Simulation summary

Formula; Method; Remark; Reaction energy for separately adsorbed reactants and products [eV]
the reaction CH2CCHCCH* → CH2CCHCC* + H* on Al/Cu-terminated η2-CuAl(001) (axes b < c < a); r²SCAN+rVV10//rev-vdW-DF2; not checked against measurements; 0.15